First-principles data

1. interstitial diffusion of Cl along the (112̄2) twin boundary of WC-type TaN: RPBE (remark: not checked against measurements; the defect's lowest form includes an antisite, and might come apart; some host atoms leave their sites in the lowest form) defect segregation energy with respect to bulk TaN (negative = bound) -8.50 eV